transition-state theory on r²SCAN+rVV10 run on amorphous Si3N4 surface bearing 4.3 fluorine atoms and 4.3 NH groups per square nanometer, etch step (*N)2(*NH)SiF + HF(g) → (*N)2SiF2···*NH2 (HF adding across the Si-N back bond (to *NH)), Si site, starting neighbours F 1.59 Å, N 1.69 Å, N 1.80 Å, N 1.84 Å, 1.16 nm² surface cell (remark: this method missed its lab check on barriers; its edge-sharing tetrahedra may be unusually reactive; one patch of a glass that a learned potential made; one site of one small amorphous model; the surface is metastable, as it has a lower form) finished: log10 of the rate of passage through the TS in s⁻¹ per free site from the gas-phase reactant at 1 Torr and 25 °C = -17.4, log10 of the rate of passage through the TS in s⁻¹ per free site from the gas-phase reactant at 1 Torr and 250 °C = -8.9, log10 of the rate of passage through the TS in s⁻¹ per free site from the gas-phase reactant at 1 Torr and 600 °C = -4.4, log10 of the rate constant in s⁻¹ for reaction from the adsorbed state at 25 °C = -15.5, log10 of the rate constant in s⁻¹ for reaction from the adsorbed state at 250 °C = -3.8, log10 of the rate constant in s⁻¹ for reaction from the adsorbed state at 600 °C = 2.5
RPBE run on B transport along the coincidence interface of Rh(111) with Ti(0001), domain matching at 16:13 surface unit cells, 13.9° twist, Ti carrying strains of 1.6% and 1.6% (remark: the same calculation in r2SCAN missed its lab check; an idealized interface) finished: E_m(B_i) along [-101] = 1.51 eV, E_m(B_i) along [1-21] = 1.51 eV
HSE06 + one-dimensional multiphonon theory run on 3C-SiC, Zn_{Si}, spin state with total moment 1 μB for defect charge -1 and 0 μB for defect charge -2 (remark: from an extrapolated curve; other routes probably dominate; such values missed their lab check badly, and real capture can be far faster) finished: hole-capture cross section of the -2 charge state at 300 K, direct multiphonon process = 9.4e-18 cm², hole-capture cross section of the -2 charge state at 150 K, direct multiphonon process = 1e-17 cm², hole-capture cross section of the -2 charge state at 450 K, direct multiphonon process = 1.5e-17 cm², nonradiative hole capture coefficient at 300 K, direct multiphonon emission, for a centre initially in charge state -2 = 8.3e-11 cm³/s, E_a(σ_p) near 300 K, q = -2 before capture = 0.01 eV
G0W0@ωB97X-D3(BJ)//ωB97X-D3(BJ) run on gaseous SbO(OH), name: hydroxooxoantimony (remark: not checked against measurements) finished: binding energy of occupied level 2 counted down from the HOMO, degenerate levels counted once = 10.8 eV, binding energy of occupied level 3 counted down from the HOMO, degenerate levels counted once = 11.3 eV, binding energy of occupied level 4 counted down from the HOMO, degenerate levels counted once = 12.8 eV, binding energy of occupied level 5 counted down from the HOMO, degenerate levels counted once = 13.1 eV, binding energy of occupied level 6 counted down from the HOMO, degenerate levels counted once = 15.5 eV, binding energy of occupied level 7 counted down from the HOMO, degenerate levels counted once = 18.4 eV
r²SCAN+rVV10 run on a single V adatom on W(110) (remark: this method missed its lab check on barriers; functionals disagree on its spin) finished: E_a for hopping along the fast-diffusion direction = 0.567 eV
r2SCAN run on Ru2Al3 in I4/mmm, tetragonal, vacancy-mediated migration of Re, occupying the Ru lattice site, associated with a missing Ru atom finished: net Bader charge of the Re atom in the transition state = -2.32 e, Re magnetic moment at the saddle point = 0 μ_B, relaxation volume at the saddle point = 3.7 Å³, closest Re-Al contact in the saddle-point configuration = 2.38 Å
HSE06 run on θ-Al2O3 in C2/m, monoclinic, diffusion of the C_{O}-V_{O} complex, path: the lowest for long-range travel along one line, charge 0 (remark: depends on the cell's size; not checked against measurements) finished: migration energy barrier = 3.26 eV, pressure derivative of the migration barrier, dE_m/dP = -1.6 Å³, dE_m/dε for in-plane biaxial strain, (001) plane (ε > 0 in tension) = 680 meV/%, dE_m/dε (uniaxial stress ∥ [100], tensile ε > 0) = 597 meV/%
HSE06 run on O_i near the a-ZrO2/a-Al2O3 interface, a-Al2O3, 0.2 Å from interface 2, neighbours 1 Al + 1 O + 2 Zr at q = 0, 1 Al + 2 Zr at q = -2 (remark: one site in one model; shallow levels aren't counted) finished: stable charge state q at E_F = E_V (amorphous ZrO2) = 0.00 e, q(E_F = E_CBM), a-ZrO2 = -2 e
PBEsol on HSE06 geometries run on 2H-AlN, Ga_{Al}-V_{Al}, charge -2, spin 1/2, about Cs symmetry, nucleus: Al with 4 N at 1.80 to 1.93 Å, 3.8 Å from the atom with the most spin, mean of 2 alike finished: ²⁷Al quadrupolar coupling constant = -8.32 MHz, ∫(ρ↑ − ρ↓) dV over the atom's Voronoi cell = 0.001 electrons
HISS run on an O vacancy near the interface of SiO2 on the polar faces of Al0.25Ga0.75N, 1.1 Å into the amorphous SiO2 from interface 2, the N face, (000-1), of Al0.25Ga0.75N against SiO2, total charge 0, reaction: Si-Si + H2O → Si-OH + H-Si (remark: one path at one site in one model; the bonds that change differ from those named; an end point may not be fully relaxed; the path dips below its end; the reactants have a lower arrangement; not checked against measurements) finished: ΔE_rxn = 0.14 eV
transition-state theory on HSE06-D3(BJ)//r²SCAN+rVV10 run on clean Si(001)-(2×1) surface, reaction AlCl3(g) → AlCl2* + Cl* (dissociative adsorption; the two halves go to the two atoms of one dimer) at whichever two nearby dimer atoms give the lowest path (bare Si and bare Si), 2.36 nm² supercell (remark: r2SCAN+rVV10 missed its lab check on barriers; the saddle may be that of another motion) finished: log10 of the rate constant (s⁻¹) for reaction from the adsorbed state at 400 °C = 10.8, log10 of the rate constant (s⁻¹) for reaction from the adsorbed state at 600 °C = 11.2, log10 of the rate constant (s⁻¹) for reaction from the adsorbed state at 800 °C = 11.4, log10 of the rate constant (s⁻¹) for reaction from the adsorbed state at 1000 °C = 11.5
HSE06 run on V_O–2H complex near the o-Hf0.5Zr0.5O2(100)/a-Al2O3 interface, 0.0 Å from interface 1 on the amorphous Al2O3 side (remark: one site in one model; a metastable level; the passivant doesn't stay bonded at the defect; a nearby site is lower; a lower state of another sort isn't counted; its depth differs with its charge; this method missed its lab check) finished: ε(+4/+3) above the valence band of orthorhombic-phase Hf0.5Zr0.5O2 = 4.17 eV